Computed values

r2SCAN-D4//ωB97X-D3(BJ) run on gas-phase electron-impact dissociative ionization e + RhCl₂(OH) → RhCl(OH)⁺ + Cl + 2e (remark: not checked against measurements; a ground state's spin is unsure) finished: thermochemical threshold at 0 K = 12.08 eV
CCSD(T)//ωB97X-D3(BJ) run on gas-phase DEA reaction OsH₃ + e⁻ → OsH₂ + H⁻ (remark: not checked against measurements) finished: thermochemical threshold at 0 K = 2.27 eV
PBE0-D3(BJ)//ωB97X-D3(BJ) run on gas-phase DEA reaction InHCl + e⁻ → InH + Cl⁻ (remark: not checked against measurements) finished: thermochemical threshold at 0 K = -0.74 eV
CCSD(T)//ωB97X-D3(BJ) run on gas-phase dissociative electron attachment e⁻ + GeCl(OEt) → GeCl + OEt⁻ (remark: not checked against measurements) finished: thermochemical threshold at 0 K = 2.36 eV
ωB97M-V//ωB97X-D3(BJ) run on gas-phase dissociative electron attachment e⁻ + SiCl3(OPh) → SiCl2(OPh) + Cl⁻ (remark: not checked against measurements) finished: thermochemical threshold at 0 K = 1.31 eV
PBE0-D3(BJ)//ωB97X-D3(BJ) run on the gas-phase ion-pair formation e⁻ + ZrF4(NCMe) → ZrF3(NCMe)⁺ + F⁻ + e⁻, NCMe: acetonitrile (remark: not checked against measurements) finished: thermochemical threshold at 0 K = 8.88 eV
CCSD(T)//ωB97X-D3(BJ) run on gas-phase dissociative ionization e⁻ + TeMeCl → TeMe⁺ + Cl + 2 e⁻ (remark: not checked against measurements) finished: thermochemical threshold at 0 K = 10.92 eV
ωB97M-V//ωB97X-D3(BJ) run on gas-phase dissociative ionization e⁻ + Sr(C5Me5) → Sr⁺ + C5Me5 + 2 e⁻ (remark: not checked against measurements) finished: thermochemical threshold at 0 K = 8.22 eV
B2GP-PLYP-D3(BJ)//ωB97X-D3(BJ) run on gas-phase dissociative ionization e⁻ + Ta(NtBu)Br2 → TaBr2⁺ + NtBu + 2 e⁻ (remark: not checked against measurements) finished: thermochemical threshold at 0 K = 14.06 eV
CCSD(T)//ωB97X-D3(BJ) run on dissociative electron capture by gaseous AlH₃ to give AlH₂⁻ and atomic hydrogen (remark: not checked against measurements) finished: thermochemical threshold at 0 K = 2.48 eV
CCSD(T)//ωB97X-D3(BJ) run on gas-phase EI fragmentation pathway CoFCl + e⁻ → CoCl + F⁺ + 2e⁻ (remark: not checked against measurements; spin-contaminated) finished: thermochemical threshold at 0 K = 22.65 eV
ωB97M-V//ωB97X-D3(BJ) run on gas-phase EI fragmentation pathway CF₃CH₂CHF₂ + e⁻ → CF₃CH₂CHF + F⁺ + 2e⁻, parent molecule: 1,1,1,3,3-pentafluoropropane finished: thermochemical threshold at 0 K = 22.54 eV
B2GP-PLYP-D3(BJ)//ωB97X-D3(BJ) run on gas-phase ion-pair formation e⁻ + Mo(CO)(CNMe) → Mo(CNMe)⁻ + CO⁺ + e⁻, CNMe: methyl isocyanide (remark: not checked against measurements; a ground state's spin is unsure) finished: thermochemical threshold at 0 K = 15.24 eV
r2SCAN-D4//ωB97X-D3(BJ) run on gas-phase dissociative electron attachment e⁻ + SiEt4 → SiEt3⁻ + C2H5 (remark: not checked against measurements) finished: thermochemical threshold at 0 K = 2.56 eV
ωB97M-V//ωB97X-D3(BJ) run on the gas-phase dissociative electron attachment e⁻ + SiH2FI → SiHFI + H⁻ (remark: not checked against measurements) finished: thermochemical threshold at 0 K = 3.13 eV
CCSD(T)//ωB97X-D3(BJ) run on electron-induced dipolar dissociation of gaseous SnF(NH₂) into SnF⁺ and NH₂⁻ (remark: not checked against measurements) finished: thermochemical threshold at 0 K = 9.88 eV
ωB97M-V//ωB97X-D3(BJ) run on gas-phase dissociative electron attachment e⁻ + ZnEt(OSiH3) → ZnEt⁻ + SiH3O (remark: not checked against measurements) finished: thermochemical threshold at 0 K = 3.82 eV
B2GP-PLYP-D3(BJ)//ωB97X-D3(BJ) run on gas-phase EI fragmentation pathway RuCl₂Br₂ + e⁻ → RuClBr₂ + Cl⁺ + 2e⁻ (remark: not checked against measurements) finished: thermochemical threshold at 0 K = 15.62 eV
ωB97M-V//ωB97X-D3(BJ) run on gas-phase dissociative electron attachment e⁻ + ZnCl(NMe2) → Zn(NMe2)⁻ + Cl (remark: not checked against measurements) finished: thermochemical threshold at 0 K = 3.20 eV
PBE0-D3(BJ)//ωB97X-D3(BJ) run on formation of the ClF₃⁺/F⁻ ion pair in electron collisions with free ClF₄ molecules (remark: not checked against measurements) finished: thermochemical threshold at 0 K = 9.75 eV
CCSD(T)//ωB97X-D3(BJ) run on gas-phase electron-impact dissociative ionization e + YFCl₂ → YCl₂⁺ + F + 2e (remark: not checked against measurements) finished: thermochemical threshold at 0 K = 13.47 eV
CCSD(T)//ωB97X-D3(BJ) run on gas-phase dissociative ionization e⁻ + HfCl(OMe)2 → HfCl(OMe) + OCH3⁺ (rearranged) + 2 e⁻ (remark: not checked against measurements; the spin-orbit correction may lower a closed shell slightly too much) finished: thermochemical threshold at 0 K = 12.14 eV
r2SCAN-D4//ωB97X-D3(BJ) run on gas-phase dissociative ionization e⁻ + ZnEt(nBu) → Zn(nBu) + C2H5⁺ + 2 e⁻ (remark: not checked against measurements) finished: thermochemical threshold at 0 K = 10.89 eV
CCSD(T)//ωB97X-D3(BJ) run on C⁻ formation from gas-phase CN by electron attachment with loss of atomic N, parent molecule: cyano radical (remark: not checked against measurements) finished: thermochemical threshold at 0 K = 6.30 eV